With the study of doping limits (r²SCAN, against HSE06's band edges), we obtain for tetragonal LiInTe$_2$ [No. 122] an n-type pinning energy below the CBM of 0.32 eV, an E$_{pin}$(p-type) − E$_{VBM}$ of 0.39 eV and a lower of the n-type and p-type doping limits of 0.32 eV.
With the study of doping limits (r²SCAN, against HSE06's band edges), we obtain for tetragonal LiZn$_2$AlSe$_4$ [No. 121] an n-type pinning energy below the CBM of 0.53 eV and an E$_{pin}$(p-type) − E$_{VBM}$ of 0.73 eV.
Calculations on orthorhombic Cs$_2$TiS$_3$ [No. 63] with the study of doping limits (r²SCAN, against HSE06's band edges) yield an n-type pinning energy below the CBM of -0.41 eV.
Calculations on BaZrO3 [I4/mcm] with the study of doping limits (r²SCAN, against HSE06's band edges) yield an n-type pinning energy below the CBM of -0.67 eV and an E$_{pin}$(p-type) − E$_{VBM}$ of 0.89 eV.
With the study of doping limits (r²SCAN, against HSE06's band edges), we obtain for Li2CdSiS4 [Pmn21] an n-type pinning energy below the CBM of 1.06 eV, an E$_{pin}$(p-type) − E$_{VBM}$ of 0.96 eV and a higher of the two doping limits, each measured into the gap from its band edge of 1.06 eV.
With the study of doping limits (r²SCAN+rVV10, against HSE06's band edges), we obtain for tetragonal CuInSiTe$_4$ [No. 82] an n-type pinning energy below the CBM of 0.94 eV, an E$_{pin}$(p-type) − E$_{VBM}$ of 0.26 eV and a lower of the n-type and p-type doping limits of 0.26 eV.
With the study of doping limits (r²SCAN+rVV10, against HSE06's band edges), we obtain for orthorhombic CuAlSeS [No. 24] an n-type pinning energy below the CBM of 1.27 eV, an E$_{pin}$(p-type) − E$_{VBM}$ of -0.15 eV and a lower of the n-type and p-type doping limits of -0.15 eV.
With the study of doping limits (r²SCAN+rVV10, against HSE06's band edges), we obtain for wurtz-kesterite Ag$_2$ZnSiS$_4$ an n-type pinning energy below the CBM of 1.24 eV and an E$_{pin}$(p-type) − E$_{VBM}$ of 0.33 eV.
With the study of doping limits (r²SCAN+rVV10, against HSE06's band edges), we obtain for tetragonal ordered InSb$_{0.75}$As$_{0.25}$ [No. 121] an n-type pinning energy below the CBM of -0.90 eV.
With the study of doping limits (r²SCAN, against HSE06's band edges), we obtain for kesterite AgCuZnSnSe$_4$ an n-type pinning energy below the CBM of 0.01 eV, an E$_{pin}$(p-type) − E$_{VBM}$ of 0.26 eV and a higher of the two doping limits, each measured into the gap from its band edge of 0.26 eV.
Calculations on Zn2Ge2AsP3 [C2] with the study of doping limits (r²SCAN, against HSE06's band edges) yield an n-type pinning energy below the CBM of 0.48 eV, an E$_{pin}$(p-type) − E$_{VBM}$ of -0.20 eV and a lower of the n-type and p-type doping limits of -0.20 eV.
Calculations on monoclinic Tl$_3$DySe$_3$ [No. 11] with the study of doping limits (r²SCAN, against HSE06's band edges) yield an n-type pinning energy below the CBM of -0.02 eV.
With the study of doping limits (r²SCAN+rVV10, against HSE06's band edges), we obtain for monoclinic Cu$_2$CdIn$_2$Se$_5$ [No. 8] an n-type pinning energy below the CBM of -0.13 eV, an E$_{pin}$(p-type) − E$_{VBM}$ of 0.04 eV and a higher of the two doping limits, each measured into the gap from its band edge of 0.04 eV.
Calculations on Rb2Ca(SeO3)2 [R-3m] with the study of doping limits (r²SCAN, against HSE06's band edges) yield an n-type pinning energy below the CBM of 2.26 eV and an E$_{pin}$(p-type) − E$_{VBM}$ of 0.34 eV.
With the study of doping limits (r²SCAN, against HSE06's band edges), we obtain for hexagonal Mg$_2$Sn$_3$O$_8$ [No. 186] an n-type pinning energy below the CBM of -0.27 eV and an E$_{pin}$(p-type) − E$_{VBM}$ of 2.07 eV.
Calculations on monoclinic Mg$_2$CdTe$_3$ [No. 9] with the study of doping limits (r²SCAN+rVV10, against HSE06's band edges) yield an n-type pinning energy below the CBM of 0.20 eV and an E$_{pin}$(p-type) − E$_{VBM}$ of 0.20 eV.